Cu in Fm-3m, substitutional Al-Mn pair (both on Cu sites), 108-site supercell, pair separation 4.40 Å, lattice-site separation 4.37 Å, 2 common host neighbors | PBEsol on rescaled r²SCAN geometries (remark: the same calculation in r2SCAN missed its lab check on indium's pairs in Cu and Ag) | binding energy E_b (positive values indicate an attractive interaction) 0.011 eV